First-principles data

DFT-r2SCAN gives a slab cut parallel to the (001) plane of PdIn (about 10 Å thick, with Cd for the outermost In) a density of states within about 0.2 eV of the Fermi level of 0.344 states/eV per atom.

DFT-HSE06 gives Hf₃Ti₃GeSi₂ (space group P6̄2m, no. 189) a density of states within about 0.2 eV of the Fermi level of 0.368 states/eV per atom.